Simulation summary

We ran r2SCAN+D4 on AlSi<sub>2</sub>S (#164) and found that its shear modulus is 30 GPa and its E is 74 GPa.
When Ba<sub>2</sub>InUS<sub>6</sub> (#14) is calculated with r²SCAN, the shear modulus is 25 GPa and the E is 67 GPa.
We ran r²SCAN on ZrB12 (Fm-3m) and found that its shear modulus is 218 GPa and its E is 502 GPa.
We ran r²SCAN on Ta<sub>3</sub>SiC (#63) and found that its shear modulus is 134 GPa and its E is 343 GPa.
We ran r²SCAN on BaZrSe<sub>3</sub> (#173) and found that its shear modulus is 17 GPa and its E is 40 GPa.
We ran r²SCAN on Be2HfO4 (C222) and found that its shear modulus is 110 GPa and its E is 283 GPa.
When Cs<sub>2</sub>Rb<sub>3</sub>KTa<sub>2</sub>O<sub>8</sub> (#146) is calculated with r²SCAN, the shear modulus is 9 GPa and the E is 22 GPa.
We ran r2SCAN+rVV10 on AgBi8Cu7O8Se2S6 (Pmm2) and found that its shear modulus is 37 GPa and its E is 98 GPa.